Computed values

With MACE-MPA-0 (machine-learned potential), we obtain for the RhRuHf2(110) surface [#123] (6.8 Å film) a surface energy of 1.74 J/m2.